DFT results

Ni2B/diamond(110) Schottky junction by r²SCAN with HSE06 band edges (remark: this method failed its lab check) => n-SBH 4.36 eV, p-SBH 0.93 eV
Ti3Ir/Si(110) Schottky junction by r²SCAN with HSE06 band edges (remark: this method failed its lab check) => n-SBH 0.32 eV, p-SBH 0.80 eV
interface between Au(001) and YVO4(100) (zircon type) by r²SCAN+rVV10 with HSE06 band edges => n-SBH 0.65 eV
CoSi2(110) (Fm-3m)/Mg2V2O7(001) (P-1) interface by r²SCAN+rVV10 with HSE06 band edges (remark: this method failed a lab check: a barrier's change between two metals on one substrate) => n-SBH 0.56 eV, p-SBH 3.66 eV
interface between Bi(0001) and NaCl(110) (rock salt type) by r²SCAN+rVV10 with HSE06 band edges => n-SBH 3.18 eV
SrRuO3(100) (Pnma)/LaCrO3(100) (Pnma) interface by r²SCAN+rVV10 with HSE06 band edges (remark: this method failed a lab check: a barrier's change between two metals on one substrate) => n-SBH 2.70 eV, p-SBH 1.71 eV
Ti8C5(01-12) (R-3m)/GeTe(100) (Fm-3m) interface by r²SCAN+rVV10 with HSE06 band edges (remark: this method failed a lab check: a barrier's change between two metals on one substrate) => n-SBH 0.32 eV, p-SBH -0.04 eV
Sc_Ni substitutional defect at the NiSi0.5Ge0.5(010)/Si0.5Ge0.5(001) heterointerface, sheet concentration of 1.62×10¹⁴ atoms/cm² by HSE06 hybrid DFT (remark: another sort of site lies lower; a lone dopant may differ; an idealized interface; the same calculation in r2SCAN failed its lab check) => Φ_Bn 0.56 eV, p-type SBH 0.36 eV
WSi2/InP(100) Schottky junction by r²SCAN with HSE06 band edges (remark: this method failed a lab check: a barrier's change between two contacts on one III–V crystal; this method failed a lab check: a barrier's change between two nitrides or other such compounds on Si or Ge) => n-SBH 0.38 eV, p-SBH 0.96 eV
Ga in place of Ge at the interface of NiGe(101) on Ge(111), 1.79×10¹⁴ per cm² by HSE06 hybrid DFT (remark: an idealized interface; the same calculation in r2SCAN failed its lab check) => Φ_Bn 0.59 eV, p-type SBH 0.16 eV
Rh(111) on MgO(110) (rock salt structure) by r²SCAN+rVV10 with HSE06 band edges => n-SBH 3.32 eV
Ni2In/Cd2SeTe(001) Schottky junction by r²SCAN with HSE06 band edges (remark: this method failed its lab check) => n-SBH 0.04 eV, p-SBH 1.06 eV
ErAs/O-terminated diamond(111) Schottky junction by r²SCAN with HSE06 band edges (remark: this method failed its lab check; 4f levels left out) => n-SBH 4.22 eV, p-SBH 1.07 eV
TiSi/AlN(0001) Schottky junction by r²SCAN with HSE06 band edges (remark: this method failed its lab check) => n-SBH 2.33 eV, p-SBH 3.27 eV
Pd(111) on La-ended La2SiO5(010) (X1 oxyorthosilicate structure) by r²SCAN+rVV10 with HSE06 band edges => n-SBH 3.20 eV
OsB2 on Si(001) by r²SCAN with HSE06 band edges (remark: this method failed its lab check) => n-SBH 0.52 eV, p-SBH 0.60 eV